Q: What does SG4 give for AgIn₃ (P4/mmm)?
A: The formation energy is -0.01 eV/atom.

Task: estimate the DFT (PBEsol) result for Mn₂InGa₂ (Cmmm) (remark: not the ground state).
Answer: formation energy 0.13 eV/atom